Calculated properties

Compound; Symmetry; Functional; Result
Mn2GeS4; Pnma, orthorhombic; r2SCAN+rVV10; "maximum altermagnetic spin splitting 0.17 eV; average AM spin splitting 0.022 eV; stabilization energy of the best altermagnetic state over the best non-altermagnetic state 7.2 meV per magnetic atom"
MnSnO3(OH); Cc; r2SCAN+rVV10; "largest local moment 3.21 Bohr magnetons; μ_0M_s 0.00 T; FM stabilisation energy against the most favourable competing order -12.2 meV per magnetic atom"